1. wurtzite AlN, P-on-Al substitution (P_Al), charge -1, spin 1/2, about Cs symmetry, nucleus: Al with 4 N at 1.87 to 1.90 Å, 6.63 Å from the atom with the most spin, mean of 2 alike: DD-PBE0 on HSE06 geometries (remark: this charge is never the stable one; rough, as it's sensitive to the k-mesh; the isotropic part lacks core polarization) isotropic component of the aluminum-27 hyperfine interaction 6.66 MHz, axial part b of the aluminum-27 hyperfine interaction (A∥ = A_iso + 2b) 0.22 MHz
2. alpha-Al2O3 [R-3c, #167], Co-on-Al substitution (Co_Al), charge -1, spin 3/2, about C3 symmetry, nucleus: Al with 6 O at 1.89 to 1.93 Å, 2.7 Å from the atom with the most spin: DFT-HSE06 (remark: the isotropic part lacks core polarization) isotropic component of the aluminum-27 hyperfine interaction -0.17 MHz, axial part b of the aluminum-27 hyperfine interaction (A∥ = A_iso + 2b) 0.94 MHz